tetragonal Mg2HfTe4 (P4122, no. 91), interstitial Ag atom by r2SCAN+rVV10 -> volume occupied by a single inserted Ag atom 12.1 Å3, change in total cell magnetisation on addition of one silver atom 0.00 Bohr magnetons
orthorhombic LiTlCd2Te4 (Pmn21, no. 31), interstitial Ag atom by r2SCAN+rVV10 (remark: with one Li atom pushed out of its site) -> volume occupied by a single inserted Ag atom 10.2 Å3
HgCdSeS (R3m), interstitial Ag by r2SCAN+rVV10 -> volume occupied by a single inserted Ag atom 19.2 Å3, change in total cell magnetisation on addition of one silver atom 0.00 Bohr magnetons
rhombohedral TlBa2F7 (R-3, no. 148), interstitial Ag atom by SCAN -> volume occupied by a single inserted Ag atom -2.7 Å3, change in total cell magnetisation on addition of one silver atom 0.00 Bohr magnetons